DFT results

1. RuPtPdNi (space group Pmmm), +3% shear, axes [001] and [010]: PW91 (remark: doubtful) Fermi-surface average of v_F 2.822 10⁵ m/s
2. HfZrNb2O8 (space group Amm2): r2SCAN mean atomic volume 10.8 Å³/atom
3. SiC (space group P63/mmc): PBEsol mean density of states in a window of roughly ±0.2 eV centred on E_F 0.117 states/eV per atom, energy difference ΔE with respect to the P63mc phase 707.1 meV per atom
4. InGa3AlAs5 (space group C2), C2 chemical order, 40% hetero-pairs: HSEsol calculated electronic band gap 1.26 eV